DFT results

As measured, Hf2Pd (I4/mmm) has a = 3.251, c = 11.061 Å (C11b). When the Hf-Pd compound Hf2Pd in I4/mmm, no. 139 is calculated with PBEsol, the lattice constant a is 3.259 Å, the length of lattice vector c is 10.63 Å, the crystal density is 13.63 g cm⁻³, the average nearest-neighbor distance is 2.851 Å, the minimum first-shell distance around Pd is 2.851 Å and the longest Pd–neighbour distance in the first coordination sphere is 2.851 Å.